the aqueous cleavage of the Ge-Ge bond of GeH2(GeH3)-GeH3 (a cluster model of germanium) by HO2⁻ (keeping its O-O bond), 3 further explicit waters, etchant at 1 mol/L, direct path with no adduct; ωB97M-V/SMD//B3LYP-D4 (remark: this method missed its lab check; ωB97M-V's barriers for Ge and SiGe are far above those from measured etch rates); Gibbs energy barrier at 25 °C (largest rise from the reactants or any minimum reached first): 105.6 kJ/mol; log10 of the Eyring rate per bond in s⁻¹ (25 °C, 1 mol/L of etchant): -5.7; log10 of the second-order Eyring rate constant per bond in L mol⁻¹ s⁻¹ (25 °C, dilute limit): -5.7
aqueous cleavage of the Si-N bond of Si(OH)2-NH in the ring Si(OH)2NH(SiH2NH)2 (a cluster model of silicon nitride) by HF with H3O⁺, explicit solvation by 3 extra waters, 1 molar etchant in preassociated form, associative channel, distinct from the lowest channel identified; ωB97M-V/SMD//B3LYP-D4 (remark: this method missed its lab check; rough, as a constrained structure stands in for a saddle; ωB97M-V's Si-N barriers are far below those from measured etch rates); Gibbs energy barrier at 25 °C (largest rise from the reactants or any minimum reached first): 21.6 kJ/mol
Ge-H bond cleavage in GeH(SiH3)2-H (a cluster model of SiGe) by F⁻ in aqueous solution, microsolvated by 3 extra waters, 1 mol/L etchant, direct reaction without forming an adduct, not the most favorable path found; PBE0-D3(BJ)/SMD//B3LYP-D4 (remark: this method missed its lab check; ωB97M-V's barriers for Ge and SiGe are far above those from measured etch rates); Gibbs energy barrier at 25 °C (largest rise from the reactants or any minimum reached first): 185.7 kJ/mol
the aqueous cleavage of the Si-O bond of Si(OSiH3)3-OH (a cluster model of SiO2) by HO2⁻ (keeping its O-O bond), 3 further explicit waters, etchant at 1 mol/L, associative path; r2SCAN-D4/SMD//B3LYP-D4 (remark: this method missed its lab check); Gibbs energy barrier at 25 °C (largest rise from the reactants or any minimum reached first): 73.2 kJ/mol; log10 of the Eyring rate per bond in s⁻¹ (25 °C, 1 mol/L of etchant): 0.0